DFT results

Li6O(PO4)Cl [F-43m] / DFT-r2SCAN / Kurtz–Perry effective second-harmonic generation coefficient d$_{KP}$ 0.27 pm/V / d$_{max}$ for E(2ω) ∥ E(ω) 0.37 pm/V / RI 1.61 / Miller coefficient 0.066 pm/V
Ga$_{2}$Se$_{2}$Te [No. 9] / DFT-r2SCAN / Kurtz–Perry effective second-harmonic generation coefficient d$_{KP}$ 25.7 pm/V / d$_{max}$ for E(2ω) ∥ E(ω) 49.6 pm/V / Miller coefficient 0.098 pm/V
half-Heusler PtSnTh / DFT-r2SCAN / Kurtz–Perry effective second-harmonic generation coefficient d$_{KP}$ 230 pm/V / d$_{max}$ for E(2ω) ∥ E(ω) 314 pm/V / RI 4.68 / Miller coefficient 0.025 pm/V
Ca$_{2}$MoO$_{5}$ [No. 5] / DFT-r2SCAN / Kurtz–Perry effective second-harmonic generation coefficient d$_{KP}$ 2.10 pm/V / d$_{max}$ for E(2ω) ∥ E(ω) 4.26 pm/V / Miller coefficient 0.127 pm/V
α-LiNbO$_{6}$W / DFT-r2SCAN / Kurtz–Perry effective second-harmonic generation coefficient d$_{KP}$ 1.68 pm/V / d$_{max}$ for E(2ω) ∥ E(ω) 2.30 pm/V / Miller coefficient 0.027 pm/V
Ge$_{2}$P$_{2}$S$_{6}$ [No. 7] / DFT-r2SCAN / Kurtz–Perry effective second-harmonic generation coefficient d$_{KP}$ 13.0 pm/V / d$_{max}$ for E(2ω) ∥ E(ω) 20.7 pm/V / Miller coefficient 0.086 pm/V
silicon monotelluride [No. 8] / DFT-r2SCAN / Kurtz–Perry effective second-harmonic generation coefficient d$_{KP}$ 677 pm/V / d$_{max}$ for E(2ω) ∥ E(ω) 1557 pm/V / Miller coefficient 0.839 pm/V
In2AlF9 [P321] / DFT-r2SCAN / Kurtz–Perry effective second-harmonic generation coefficient d$_{KP}$ 0.06 pm/V / d$_{max}$ for E(2ω) ∥ E(ω) 0.08 pm/V / Miller coefficient 0.062 pm/V
BeCa$_{2}$O$_{7}$Si$_{2}$ [No. 113] / DFT-r2SCAN / Kurtz–Perry effective second-harmonic generation coefficient d$_{KP}$ 0.08 pm/V / d$_{max}$ for E(2ω) ∥ E(ω) 0.11 pm/V / Miller coefficient 0.013 pm/V
CuHoS$_{2}$ [No. 62] / DFT-r2SCAN / Kurtz–Perry effective second-harmonic generation coefficient d$_{KP}$ 0.00 pm/V / d$_{max}$ for E(2ω) ∥ E(ω) 0.00 pm/V
CaAg2ZrF8 [I-4] / DFT-r2SCAN / Kurtz–Perry effective second-harmonic generation coefficient d$_{KP}$ 0.47 pm/V / d$_{max}$ for E(2ω) ∥ E(ω) 0.65 pm/V / Miller coefficient 0.105 pm/V
B$_{6}$CLi [No. 38] / DFT-r2SCAN / Kurtz–Perry effective second-harmonic generation coefficient d$_{KP}$ 1.35 pm/V / d$_{max}$ for E(2ω) ∥ E(ω) 1.88 pm/V / Miller coefficient 0.006 pm/V
lanthanum metaphosphate [No. 20] / DFT-r2SCAN / Kurtz–Perry effective second-harmonic generation coefficient d$_{KP}$ 0.38 pm/V / d$_{max}$ for E(2ω) ∥ E(ω) 0.52 pm/V / Miller coefficient 0.083 pm/V
InLaOSe$_{2}$ [No. 39] / DFT-r2SCAN / Kurtz–Perry effective second-harmonic generation coefficient d$_{KP}$ 6.73 pm/V / d$_{max}$ for E(2ω) ∥ E(ω) 10.1 pm/V / Miller coefficient 0.027 pm/V
AsNaSr [No. 189] / DFT-r2SCAN / Kurtz–Perry effective second-harmonic generation coefficient d$_{KP}$ 12.8 pm/V / d$_{max}$ for E(2ω) ∥ E(ω) 18.5 pm/V / Miller coefficient 0.052 pm/V
orthorhombic barium titanate / DFT-r2SCAN / Kurtz–Perry effective second-harmonic generation coefficient d$_{KP}$ 13.2 pm/V / d$_{max}$ for E(2ω) ∥ E(ω) 19.6 pm/V / Miller coefficient 0.167 pm/V
N$_{4}$Sr$_{3}$W [No. 31] / DFT-r2SCAN / Kurtz–Perry effective second-harmonic generation coefficient d$_{KP}$ 5.99 pm/V / d$_{max}$ for E(2ω) ∥ E(ω) 10.1 pm/V / Miller coefficient 0.127 pm/V
C$_{4}$Ca$_{3}$O$_{12}$Sr [No. 155] / DFT-r2SCAN / Kurtz–Perry effective second-harmonic generation coefficient d$_{KP}$ 0.96 pm/V / d$_{max}$ for E(2ω) ∥ E(ω) 1.40 pm/V / Miller coefficient 0.244 pm/V
3R-tungsten diselenide / DFT-r2SCAN / Kurtz–Perry effective second-harmonic generation coefficient d$_{KP}$ 15.1 pm/V / d$_{max}$ for E(2ω) ∥ E(ω) 20.5 pm/V / Miller coefficient 0.012 pm/V
MgCdGe2As4 [I-4] / DFT-r2SCAN / Kurtz–Perry effective second-harmonic generation coefficient d$_{KP}$ 153 pm/V / d$_{max}$ for E(2ω) ∥ E(ω) 210 pm/V / Miller coefficient 0.126 pm/V
Be$_{2}$CuGaSe$_{4}$ [No. 121] / DFT-r2SCAN / Kurtz–Perry effective second-harmonic generation coefficient d$_{KP}$ 6.63 pm/V / d$_{max}$ for E(2ω) ∥ E(ω) 9.06 pm/V / Miller coefficient 0.031 pm/V
AgSe$_{2}$Y [No. 113] / DFT-r2SCAN / Kurtz–Perry effective second-harmonic generation coefficient d$_{KP}$ 2.92 pm/V / d$_{max}$ for E(2ω) ∥ E(ω) 3.99 pm/V / Miller coefficient 0.009 pm/V
zinc selenide [No. 160] / DFT-r2SCAN / Kurtz–Perry effective second-harmonic generation coefficient d$_{KP}$ 13.4 pm/V / d$_{max}$ for E(2ω) ∥ E(ω) 25.3 pm/V / Miller coefficient 0.089 pm/V
C$_{4}$LaN$_{8}$RbSi [No. 82] / DFT-r2SCAN / Kurtz–Perry effective second-harmonic generation coefficient d$_{KP}$ 0.64 pm/V / d$_{max}$ for E(2ω) ∥ E(ω) 0.87 pm/V / Miller coefficient 0.072 pm/V